Relaxed structures from a DFT study of these cases:
- an O vacancy with 2 N in place of 2 O beside it near the interface of amorphous Al2O3 on β-Ga2O3(-201)
- an O vacancy near the interface of amorphous Al2O3 on β-Ga2O3(-201)

They can include metastable forms and reference structures, such as a clean host or a free molecule. Learned potentials proposed many of the starting structures, and made any amorphous part.

A periodic cell (Al48Ga60N2O159, charge +1, net moment 1 μB), relaxed in HSE06:
269
Lattice="10.5862 0 0 0.3246 10.5813 0 0 0 25.3893" pbc="T T T"
Al 0.481 9.936 0.036
Ga 5.968 8.69 0.093
Ga 3.683 6.659 0.236
Ga 7.853 0.149 0.444
Ga 9.887 2.257 0.374
Ga 1.718 4.243 0.416
O 3.401 4.852 0.81
O 5.456 6.947 0.753
O 1.016 2.673 1.039
O 0.437 5.524 1.047
O 7.614 9.07 0.994
O 4.77 9.963 1.09
O 9.606 0.474 1.179
O 6.207 4.02 1.185
O 8.408 6.132 1.17
O 6.664 1.438 1.272
O 3.88 1.901 1.266
O 2.612 7.699 1.283
O 10.495 8.497 1.316
O 1.855 10.429 1.319
O 8.796 3.384 1.408
Ga 6.442 5.895 2.024
Ga 4.335 3.766 2.11
Ga 2.076 1.608 2.239
Ga 8.691 8.027 2.185
Ga 3.212 9.277 2.179
Ga 1.043 7.188 2.254
Ga 5.061 0.798 2.451
Ga 7.269 2.904 2.525
Ga 9.362 4.95 2.496
Ga 10.847 10.107 2.637
O 4.93 5.324 3.119
O 7.111 7.37 3.131
O 2.753 3.221 3.157
O 3.314 0.377 3.308
O 9.895 6.712 3.263
O 5.503 2.524 3.353
O 7.663 4.637 3.379
O 2.078 6.029 3.426
O 4.292 8.181 3.411
O 1.486 8.832 3.415
O 9.248 9.455 3.437
O 0.621 1.088 3.47
O 6.463 10.247 3.502
O 8.332 1.758 3.607
O 10.522 3.92 3.552
Ga 3.78 6.5 3.976
Ga 5.986 8.533 4.024
Ga 1.651 4.364 4.076
Ga 7.793 0.098 4.171
Ga 10.011 2.264 4.166
Ga 9.757 6.868 5.145
Ga 3.192 0.505 5.174
Ga 5.378 2.634 5.222
Ga 7.561 4.755 5.237
Ga 1.381 8.94 5.263
O 4.898 0.939 5.711
O 9.272 5.189 5.723
O 0.855 7.261 5.736
O 3.069 9.413 5.749
O 7.079 3.064 5.753
O 1.496 4.473 5.938
O 3.67 6.592 5.874
O 5.864 8.691 5.902
O 7.685 0.241 6.006
O 2.06 1.698 5.977
O 9.872 2.378 6.007
O 4.227 3.827 5.962
O 6.408 5.945 5.966
O 8.608 8.036 5.958
O 10.792 10.152 5.991
Ga 0.498 1.123 6.998
Ga 8.101 2.015 7.033
Ga 2.674 3.241 6.985
Ga 10.284 4.131 7.001
Ga 4.85 5.37 6.966
Ga 1.895 6.22 6.97
Ga 7.05 7.473 6.974
Ga 4.095 8.337 6.955
Ga 9.229 9.573 6.996
Ga 6.25 10.468 6.985
O 2.514 7.776 7.949
O 9.308 0.765 8.016
O 6.532 1.436 8.002
O 0.91 2.891 8.002
O 8.721 3.565 8.016
O 3.1 5.014 8
O 0.339 5.653 8
O 5.27 7.112 7.99
O 7.448 9.211 7.997
O 4.701 9.886 7.972
O 1.53 0.056 8.233
O 3.717 2.175 8.211
O 5.893 4.304 8.23
O 8.077 6.402 8.232
O 10.264 8.507 8.222
Ga 3.23 0.495 8.771
Ga 5.392 2.632 8.801
Ga 7.573 4.742 8.836
Ga 9.771 6.835 8.801
Ga 1.372 8.949 8.777
Ga 9.177 0.889 9.875
Ga 0.777 3.033 9.861
Ga 2.978 5.128 9.875
Ga 5.167 7.221 9.862
Ga 7.335 9.332 9.86
O 0.273 1.362 10.445
O 2.479 3.447 10.409
O 6.854 7.657 10.443
O 9.022 9.784 10.416
O 4.669 5.558 10.452
O 3.109 0.616 10.629
O 8.019 2.084 10.644
O 10.209 4.218 10.647
O 3.996 8.41 10.621
O 1.244 9.073 10.633
O 6.169 10.534 10.618
O 5.27 2.738 10.661
O 7.47 4.855 10.706
O 1.822 6.319 10.671
O 9.665 6.971 10.662
Ga 1.327 0.263 11.636
Ga 6.46 1.504 11.647
Ga 4.62 9.957 11.617
Ga 3.521 2.389 11.668
Ga 8.659 3.62 11.695
Ga 5.683 4.495 11.747
Ga 0.247 5.747 11.69
Ga 7.884 6.593 11.727
Ga 2.442 7.853 11.657
Ga 10.074 8.717 11.662
O 1.979 1.79 12.643
O 10.672 10.271 12.627
O 4.721 1.137 12.729
O 4.096 3.941 12.671
O 6.308 6.042 12.728
O 8.523 8.141 12.672
O 2.85 9.593 12.656
O 7.463 0.406 12.841
O 6.847 3.244 12.762
O 9.113 5.437 12.789
O 0.667 7.531 12.788
O 1.299 4.69 12.87
O 5.64 8.88 12.853
N 9.611 2.648 13.035
O 3.441 6.844 12.969
Ga 9.169 0.883 13.367
Ga 0.811 2.999 13.359
Ga 7.338 9.307 13.357
Ga 2.959 5.144 13.467
Ga 5.141 7.236 13.48
Al 2.752 9.718 14.411
Al 4.699 1.143 14.519
Al 6.94 3.259 14.56
Al 9.168 5.373 14.6
Al 0.519 7.627 14.589
O 4.411 10.103 14.942
O 1.289 0.261 15.14
O 6.325 1.651 15.089
O 0.201 5.96 15.13
O 8.922 0.728 15.176
O 0.985 2.97 15.227
N 8.642 3.679 15.177
O 2.1 8.251 15.163
O 7.24 9.298 15.237
O 5.703 4.413 15.264
O 2.951 5.083 15.284
O 5.322 7.278 15.344
O 3.624 2.276 15.375
O 7.994 6.514 15.373
O 9.933 8.685 15.472
Al 2.001 1.677 15.933
Al 6.387 5.942 15.941
Al 7.221 0.36 15.997
Al 10.034 2.932 16.149
Al 4.078 3.883 16.124
Al 5.497 8.94 16.184
Al 10.401 10.361 16.193
Al 8.42 8.05 16.323
Al 1.436 5.226 16.45
O 5.582 0.009 17.015
Al 2.258 8.362 16.957
O 10.588 1.45 17.101
O 10.595 4.257 17.238
O 3.887 9.011 17.266
O 8.629 10.481 17.336
O 2.632 4.186 17.419
O 1.484 6.83 17.376
O 6.777 8.07 17.361
O 0.968 9.533 17.444
O 2.575 1.031 17.531
O 6.753 5.353 17.569
O 5.011 3.543 17.728
O 9.304 7.173 17.706
Al 4.051 0.095 17.876
Al 1.011 0.508 18.256
Al 8.182 5.99 18.367
Al 6.643 3.771 18.624
Al 0.307 7.438 18.723
Al 3.721 4.157 18.752
Al 7.742 0.509 18.913
Al 10.217 4.157 18.939
O 8.454 4.276 18.92
O 6.655 1.939 19.003
Al 6.618 8.275 19.122
O 4.375 0.466 19.624
O 4.011 5.641 19.631
O 10.673 5.781 19.596
O 2.05 7.984 19.621
O 4.901 8.359 19.706
O 7.497 6.832 19.754
O 7.496 9.631 19.779
O 1.115 0.237 19.927
O 0.421 2.905 19.88
O 10.263 8.619 19.929
O 9.084 0.709 19.965
O 3.445 2.945 20.018
Al 5.174 2.093 20.146
Al 3.534 7.245 20.129
O 5.854 3.934 20.298
Al 1.901 3.067 20.837
Al 1.201 9.172 20.827
Al 4.407 9.737 20.768
Al 10.49 1.299 20.927
Al 9.045 9.613 20.917
Al 5.05 5.351 21.178
Al 0.315 5.821 21.34
Al 7.999 6.517 21.424
O 1.667 4.665 21.667
O 2.91 9.452 21.734
O 4.098 6.869 21.784
O 5.515 1.646 21.883
O 9.224 5.233 21.854
O 10.603 10.252 21.932
O 1.541 1.828 21.969
O 6.396 6.23 22.042
O 0.911 7.313 22.012
O 8.66 8.042 21.956
O 5.531 9.39 22.066
O 9.479 2.221 22.262
O 8.147 10.563 22.347
O 4.348 4.319 22.527
Al 6.162 0.132 22.727
Al 5.485 7.674 22.803
Al 5.574 3.102 22.933
Al 8.881 3.737 22.929
Al 2.723 4.774 23.108
Al 9.269 0.655 23.244
O 7.162 3.689 23.485
Al 3.11 9.428 23.536
Al 1.738 1.739 23.691
Al 1.011 7.367 23.74
Al 8.64 8.299 23.704
O 6.918 7.971 23.961
O 3.06 0.548 24.088
O 2.143 3.43 24.114
O 2.278 6.139 24.174
O 4.286 8.194 24.157
O 9.891 7.045 24.25
O 1.544 8.957 24.257
O 0.242 1.04 24.366
O 9.741 4.157 24.42
O 9.432 9.736 24.413
O 5.256 2.41 24.493
O 6.179 10.524 24.468
O 8.262 1.676 24.693
Al 4.471 0.924 25.197
Al 6.842 2.847 25.236
Al 9.607 5.666 25.313

A periodic cell (Al48Ga60N2O159), relaxed in HSE06:
269
Lattice="10.5862 0 0 0.3246 10.5813 0 0 0 25.3893" pbc="T T T"
Al 0.486 9.94 0.037
Ga 5.969 8.693 0.09
Ga 3.686 6.659 0.239
Ga 7.856 0.15 0.443
Ga 9.89 2.259 0.376
Ga 1.723 4.244 0.419
O 5.46 6.945 0.748
O 3.408 4.851 0.812
O 1.021 2.672 1.037
O 0.445 5.526 1.045
O 7.619 9.069 0.988
O 4.774 9.964 1.089
O 9.61 0.474 1.178
O 6.211 4.02 1.186
O 8.413 6.132 1.173
O 6.666 1.439 1.271
O 3.885 1.901 1.266
O 2.615 7.7 1.284
O 10.499 8.497 1.316
O 1.859 10.429 1.318
O 8.798 3.385 1.409
Ga 6.443 5.895 2.026
Ga 4.339 3.764 2.115
Ga 2.079 1.606 2.241
Ga 8.693 8.026 2.185
Ga 3.215 9.276 2.185
Ga 1.047 7.187 2.261
Ga 5.064 0.795 2.455
Ga 7.272 2.901 2.53
Ga 9.363 4.95 2.505
Ga 10.85 10.104 2.639
O 4.933 5.323 3.118
O 7.113 7.369 3.127
O 2.756 3.219 3.154
O 3.316 0.373 3.308
O 9.9 6.71 3.265
O 5.505 2.521 3.355
O 7.665 4.633 3.384
O 2.087 6.022 3.422
O 4.301 8.174 3.406
O 1.491 8.83 3.416
O 9.25 9.453 3.431
O 0.623 1.087 3.465
O 10.53 3.912 3.546
O 6.47 10.239 3.495
O 8.339 1.749 3.6
Ga 3.785 6.495 3.987
Ga 5.99 8.528 4.033
Ga 1.656 4.36 4.082
Ga 7.797 0.092 4.176
Ga 10.016 2.26 4.172
Ga 3.194 0.497 5.182
Ga 5.382 2.623 5.233
Ga 7.567 4.745 5.249
Ga 9.763 6.859 5.156
Ga 1.385 8.935 5.272
O 4.906 0.922 5.698
O 7.089 3.047 5.743
O 9.283 5.174 5.713
O 0.868 7.249 5.723
O 3.082 9.396 5.734
O 1.506 4.467 5.937
O 3.679 6.581 5.877
O 5.87 8.677 5.904
O 7.687 0.226 6.005
O 2.062 1.693 5.971
O 9.876 2.369 6.007
O 4.232 3.819 5.966
O 6.413 5.934 5.972
O 8.61 8.025 5.962
O 10.791 10.145 5.985
Ga 0.5 1.115 7.01
Ga 8.103 2.003 7.042
Ga 2.678 3.231 6.998
Ga 10.289 4.121 7.011
Ga 4.859 5.355 6.985
Ga 1.903 6.21 6.975
Ga 7.058 7.458 6.992
Ga 4.099 8.326 6.964
Ga 9.233 9.564 7.01
Ga 6.253 10.454 6.99
O 2.516 7.768 7.941
O 9.307 0.752 8.013
O 6.524 1.427 7.984
O 0.916 2.884 8.001
O 8.72 3.559 8.003
O 3.107 5.003 8.006
O 0.341 5.653 7.982
O 5.276 7.099 7.999
O 7.451 9.196 8.004
O 4.702 9.877 7.964
O 1.551 0.026 8.197
O 3.728 2.159 8.205
O 5.909 4.285 8.235
O 8.089 6.379 8.237
O 10.272 8.486 8.216
Ga 3.233 0.484 8.779
Ga 5.401 2.617 8.82
Ga 9.779 6.817 8.822
Ga 1.376 8.938 8.784
Ga 7.585 4.723 8.867
Ga 9.172 0.889 9.889
Ga 0.765 3.026 9.878
Ga 2.982 5.111 9.893
Ga 5.178 7.2 9.882
Ga 7.339 9.317 9.879
O 0.31 1.31 10.362
O 2.477 3.426 10.406
O 9.03 9.773 10.412
O 4.68 5.533 10.457
O 6.867 7.635 10.45
O 3.112 0.598 10.626
O 7.96 2.085 10.561
O 10.197 4.265 10.568
O 4.002 8.393 10.621
O 1.251 9.056 10.629
O 6.164 10.519 10.614
O 5.259 2.725 10.67
O 7.477 4.838 10.73
O 1.825 6.31 10.665
O 9.666 6.969 10.674
Ga 1.311 0.266 11.648
Ga 4.618 9.946 11.623
Ga 6.461 1.5 11.656
Ga 3.519 2.373 11.679
Ga 8.687 3.574 11.683
Ga 0.238 5.731 11.702
Ga 2.441 7.84 11.66
Ga 10.077 8.703 11.669
Ga 5.693 4.474 11.779
Ga 7.893 6.569 11.765
O 10.687 10.224 12.64
O 4.724 1.121 12.731
O 2.007 1.76 12.66
O 4.09 3.93 12.674
O 6.303 6.034 12.745
O 8.52 8.136 12.676
O 2.853 9.577 12.653
O 7.47 0.391 12.82
N 9.681 2.558 12.835
O 6.841 3.225 12.786
O 1.3 4.667 12.848
O 9.117 5.431 12.824
O 0.672 7.505 12.787
O 5.639 8.869 12.859
O 3.442 6.829 12.968
Ga 9.183 0.906 13.325
Ga 0.769 2.971 13.319
Ga 7.338 9.307 13.359
Ga 2.945 5.129 13.464
Ga 5.134 7.23 13.497
Al 2.74 9.72 14.404
Al 4.683 1.152 14.522
Al 6.956 3.271 14.603
Al 0.505 7.614 14.584
Al 9.13 5.348 14.658
O 4.393 10.109 14.946
O 1.266 0.254 15.144
O 8.919 0.733 15.149
O 6.307 1.655 15.089
O 0.184 5.959 15.148
O 0.933 2.975 15.205
O 2.09 8.251 15.156
O 7.231 9.316 15.237
O 5.656 4.421 15.26
O 2.924 5.084 15.279
O 3.593 2.28 15.376
N 8.525 3.769 15.386
O 7.974 6.565 15.371
O 5.317 7.282 15.359
O 9.934 8.695 15.463
Al 1.951 1.699 15.928
Al 6.389 5.925 15.931
Al 7.23 0.383 15.978
Al 9.976 2.972 16.145
Al 4.062 3.888 16.117
Al 10.431 10.38 16.137
Al 5.497 8.952 16.187
Al 8.412 8.08 16.316
Al 1.427 5.232 16.448
Al 2.252 8.369 16.945
O 5.569 0.024 17.016
O 10.587 1.462 17.084
O 10.632 4.256 17.258
O 3.877 9.019 17.272
O 8.616 10.502 17.33
O 2.647 4.21 17.421
O 1.485 6.84 17.384
O 6.782 8.106 17.371
O 0.96 9.533 17.44
O 2.556 1.043 17.524
O 6.701 5.395 17.592
O 5.012 3.527 17.733
O 9.299 7.192 17.704
Al 4.036 0.113 17.861
Al 0.993 0.513 18.241
Al 8.158 6.014 18.345
Al 6.646 3.784 18.601
Al 3.732 4.168 18.749
Al 0.298 7.455 18.712
Al 7.739 0.523 18.902
Al 10.209 4.182 18.936
O 8.447 4.312 18.917
O 6.663 1.954 19.011
Al 6.619 8.299 19.121
O 4.368 0.483 19.619
O 4.012 5.652 19.635
O 10.675 5.802 19.601
O 2.052 8.002 19.634
O 4.902 8.372 19.712
O 7.501 6.857 19.751
O 7.494 9.652 19.788
O 1.106 0.259 19.919
O 0.403 2.93 19.896
O 10.264 8.635 19.93
O 9.078 0.722 19.967
O 3.443 2.962 20.023
Al 5.177 2.108 20.133
Al 3.536 7.258 20.126
O 5.854 3.946 20.296
Al 1.897 3.082 20.832
Al 1.203 9.195 20.816
Al 4.405 9.755 20.762
Al 10.484 1.318 20.919
Al 9.043 9.629 20.911
Al 5.053 5.362 21.173
Al 0.318 5.834 21.339
Al 8.003 6.529 21.412
O 1.669 4.676 21.672
O 2.91 9.475 21.735
O 4.1 6.881 21.785
O 5.516 1.657 21.88
O 9.225 5.245 21.857
O 10.605 10.268 21.93
O 1.542 1.842 21.967
O 6.401 6.242 22.037
O 0.911 7.319 22.022
O 8.664 8.052 21.955
O 5.527 9.405 22.065
O 9.478 2.232 22.267
O 8.149 10.572 22.352
O 4.354 4.333 22.532
Al 6.162 0.144 22.722
Al 5.487 7.685 22.795
Al 5.577 3.112 22.928
Al 8.883 3.75 22.928
Al 2.727 4.784 23.107
Al 9.274 0.662 23.241
O 7.165 3.696 23.488
Al 3.113 9.438 23.532
Al 1.741 1.748 23.687
Al 1.015 7.373 23.744
Al 8.643 8.305 23.701
O 6.92 7.979 23.958
O 3.063 0.558 24.089
O 2.146 3.439 24.115
O 2.286 6.147 24.178
O 4.291 8.206 24.156
O 9.894 7.052 24.256
O 1.55 8.963 24.258
O 0.247 1.046 24.366
O 9.742 4.165 24.421
O 9.438 9.741 24.411
O 5.26 2.417 24.49
O 6.182 10.532 24.466
O 8.266 1.68 24.695
Al 4.476 0.929 25.197
Al 6.846 2.851 25.236
Al 9.613 5.671 25.317

A periodic cell (Al48Ga60N2O159, charge -1, net moment 1 μB), relaxed in HSE06:
269
Lattice="10.5862 0 0 0.3246 10.5813 0 0 0 25.3893" pbc="T T T"
Al 0.481 9.939 0.036
Ga 5.977 8.691 0.114
Ga 3.683 6.664 0.223
Ga 7.85 0.152 0.433
Ga 9.884 2.263 0.357
Ga 1.698 4.244 0.433
O 3.386 4.858 0.816
O 5.456 6.947 0.772
O 7.617 9.081 1.022
O 0.999 2.676 1.071
O 0.411 5.521 1.069
O 4.769 9.957 1.105
O 9.607 0.475 1.179
O 3.893 1.913 1.235
O 6.213 4.015 1.153
O 8.399 6.136 1.172
O 6.655 1.437 1.258
O 2.618 7.696 1.294
O 10.498 8.498 1.324
O 1.857 10.43 1.322
O 8.827 3.392 1.425
Ga 6.457 5.894 2.02
Ga 4.344 3.766 2.087
Ga 2.079 1.608 2.233
Ga 8.695 8.033 2.19
Ga 3.222 9.28 2.172
Ga 1.047 7.195 2.262
Ga 5.07 0.798 2.42
Ga 7.273 2.906 2.48
Ga 9.38 4.954 2.493
Ga 10.849 10.114 2.636
O 4.939 5.32 3.113
O 7.117 7.374 3.143
O 2.764 3.22 3.152
O 3.318 0.393 3.299
O 5.507 2.531 3.335
O 9.897 6.721 3.268
O 7.664 4.644 3.365
O 2.085 6.029 3.427
O 4.297 8.185 3.416
O 1.488 8.839 3.418
O 9.253 9.462 3.444
O 0.623 1.09 3.475
O 6.461 10.255 3.502
O 8.329 1.766 3.594
O 10.532 3.93 3.568
Ga 3.791 6.499 3.971
Ga 5.99 8.54 4.026
Ga 1.665 4.361 4.078
Ga 7.792 0.109 4.165
Ga 10.008 2.271 4.157
Ga 9.758 6.883 5.149
Ga 3.194 0.523 5.166
Ga 5.381 2.647 5.205
Ga 7.561 4.769 5.224
Ga 1.381 8.958 5.266
O 4.901 0.953 5.7
O 7.082 3.077 5.739
O 9.272 5.202 5.715
O 0.861 7.273 5.726
O 3.074 9.428 5.737
O 1.508 4.487 5.936
O 3.678 6.6 5.869
O 5.865 8.701 5.901
O 7.684 0.256 5.998
O 2.065 1.717 5.971
O 9.873 2.394 5.998
O 4.234 3.84 5.956
O 6.412 5.958 5.962
O 8.607 8.05 5.96
O 10.789 10.172 5.981
Ga 4.1 8.351 6.95
Ga 0.496 1.143 6.997
Ga 8.1 2.035 7.029
Ga 2.683 3.255 6.993
Ga 10.286 4.147 6.999
Ga 4.861 5.377 6.974
Ga 1.904 6.233 6.966
Ga 7.053 7.485 6.986
Ga 9.226 9.596 7
Ga 6.25 10.485 6.985
O 2.517 7.794 7.936
O 9.306 0.788 8.005
O 6.531 1.456 7.989
O 0.915 2.91 7.995
O 8.722 3.585 8.004
O 3.111 5.031 8
O 0.341 5.675 7.982
O 5.273 7.125 7.99
O 7.447 9.231 7.995
O 4.697 9.904 7.96
O 1.537 0.064 8.204
O 3.733 2.187 8.205
O 5.908 4.31 8.23
O 8.085 6.405 8.228
O 10.277 8.517 8.192
Ga 3.227 0.512 8.769
Ga 5.405 2.643 8.83
Ga 9.775 6.855 8.798
Ga 1.375 8.966 8.777
Ga 7.583 4.749 8.866
Ga 9.166 0.927 9.877
Ga 0.77 3.063 9.866
Ga 2.999 5.146 9.887
Ga 5.172 7.237 9.871
Ga 7.332 9.377 9.873
O 0.279 1.379 10.404
O 2.484 3.462 10.384
O 6.864 7.684 10.414
O 9.039 9.804 10.372
O 4.69 5.57 10.456
O 5.835 0.006 10.59
O 3.081 0.631 10.614
O 7.999 2.13 10.613
O 10.198 4.26 10.614
O 9.682 7.017 10.644
O 4.005 8.433 10.621
O 1.254 9.088 10.62
O 5.271 2.767 10.677
O 7.478 4.876 10.726
O 1.835 6.339 10.663
Ga 1.329 0.301 11.638
Ga 4.628 9.995 11.613
Ga 6.462 1.553 11.69
Ga 3.493 2.42 11.678
Ga 8.668 3.623 11.729
Ga 0.249 5.769 11.677
Ga 7.881 6.646 11.719
Ga 2.441 7.88 11.662
Ga 10.073 8.754 11.664
Ga 5.706 4.509 11.812
O 1.938 1.838 12.639
O 8.513 8.202 12.646
O 10.684 10.309 12.588
O 4.655 1.14 12.681
O 4.08 3.968 12.659
O 9.133 5.533 12.747
O 6.309 6.099 12.72
O 2.851 9.608 12.659
O 7.521 0.416 12.765
O 6.846 3.269 12.828
O 0.684 7.556 12.788
O 5.678 8.932 12.83
O 1.289 4.694 12.85
O 3.45 6.861 12.959
N 9.524 2.758 13.142
Ga 9.204 0.966 13.319
Ga 0.725 3.024 13.399
Ga 7.366 9.373 13.423
Ga 2.941 5.163 13.456
Ga 5.144 7.305 13.467
Al 2.769 9.683 14.423
Al 4.618 1.139 14.477
Al 9.115 5.519 14.536
Al 0.55 7.607 14.599
Al 6.975 3.212 14.737
O 6.241 1.57 14.872
O 4.412 10.092 14.932
O 9.081 0.718 15.132
O 10.766 5.942 15.112
O 1.303 0.199 15.173
O 5.665 4.446 15.222
O 2.148 8.199 15.162
O 0.809 2.893 15.276
O 2.888 5.036 15.264
O 8.007 6.68 15.32
O 5.343 7.35 15.316
O 7.277 9.429 15.269
O 3.542 2.27 15.358
O 9.99 8.674 15.458
Al 6.42 5.999 15.833
Al 7.368 0.7 16.03
Al 1.918 1.666 15.98
Al 4.069 3.873 16.09
Al 10.504 10.301 16.149
Al 5.579 9.043 16.178
Al 9.815 2.718 16.288
N 7.923 2.683 16.418
Al 1.394 5.15 16.445
Al 8.423 8.24 16.391
O 5.604 0.104 17.041
Al 2.335 8.29 16.959
O 0.068 1.327 17.153
O 10.554 4.178 17.209
O 3.932 9.018 17.272
O 8.675 10.324 17.292
O 2.685 4.193 17.433
O 6.85 5.34 17.395
O 1.503 6.773 17.358
O 6.768 8.119 17.372
O 2.59 1.008 17.55
O 1.025 9.421 17.47
O 5.097 3.508 17.66
O 9.294 7.198 17.719
Al 4.087 0.116 17.899
Al 6.998 3.463 17.869
Al 1.069 0.393 18.277
Al 8.161 5.974 18.344
Al 3.84 4.132 18.72
Al 0.315 7.429 18.68
Al 7.779 0.467 18.861
Al 10.214 4.144 18.925
O 8.466 4.283 18.897
O 6.715 1.935 19.02
Al 6.624 8.271 19.126
O 4.407 0.457 19.646
O 10.706 5.765 19.573
O 2.111 7.908 19.646
O 4.189 5.574 19.673
O 7.472 6.805 19.741
O 4.924 8.352 19.728
O 7.533 9.61 19.778
O 9.118 0.668 19.944
O 0.443 2.895 19.874
O 10.309 8.586 19.935
O 1.155 0.181 19.953
O 3.504 2.951 19.993
Al 3.617 7.185 20.129
Al 5.299 2.083 20.2
Al 1.948 3.07 20.801
Al 1.243 9.107 20.843
Al 4.431 9.737 20.79
Al 10.523 1.278 20.907
O 5.844 3.717 20.949
Al 9.075 9.589 20.898
Al 5.047 5.294 21.33
Al 0.337 5.822 21.312
Al 7.996 6.486 21.401
O 1.677 4.659 21.666
O 9.248 5.225 21.842
O 4.104 6.857 21.811
O 2.929 9.441 21.761
O 5.477 1.47 21.916
O 1.576 1.834 21.949
O 8.669 8.011 21.938
O 10.622 10.235 21.938
O 0.915 7.315 22.019
O 6.418 6.234 22.088
O 5.541 9.325 22.093
O 9.499 2.2 22.257
O 8.166 10.507 22.368
Al 6.175 0.065 22.748
Al 5.626 3.119 22.73
O 4.303 4.389 22.743
Al 5.491 7.645 22.823
Al 8.898 3.73 22.908
Al 9.286 0.636 23.23
Al 2.666 4.759 23.157
O 7.198 3.686 23.488
Al 3.116 9.412 23.55
Al 1.742 1.725 23.67
Al 0.989 7.368 23.746
Al 8.637 8.304 23.677
O 6.926 7.973 23.987
O 3.059 0.535 24.096
O 2.067 3.413 24.143
O 2.212 6.128 24.214
O 4.276 8.161 24.187
O 9.875 7.044 24.254
O 1.545 8.948 24.27
O 0.252 1.029 24.366
O 5.277 2.4 24.38
O 9.748 4.15 24.42
O 9.441 9.723 24.422
O 6.192 10.496 24.499
O 8.27 1.67 24.692
Al 4.493 0.967 25.145
Al 6.815 2.867 25.14
Al 9.592 5.66 25.309
